Simulation summary

1. permingeatite (Cu3SbSe4), Ag replacing Cu (AgCu) (site 1 of 2), on 1 of 12 sublattice sites: DFT-LDA density of states within about 0.4 eV of the Fermi level 0.381 states/eV per atom
2. Y2FePt3Si4 [C222], Ga substituting for Si (site 1 of 3), 1 in 12: HSE12s (remark: doubtful: the average over energy may be far from the value at the Fermi level itself, and can even change the other way) density of states within about 0.4 eV of the Fermi level 0.298 states/eV per atom
3. Fe3O4 (ferrosoferric oxide) [No. 38], Pt replacing Fe (PtFe) (site 1 of 2), on 1 of 18 sublattice sites: HSE06 hybrid DFT net spin moment of the cell 4 μB, largest spin moment on one atom 4.126 μB
4. TaV2W2Si10 [I4/mmm]: GGA-PBEsol density of states within about 0.4 eV of the Fermi level 0.286 states/eV per atom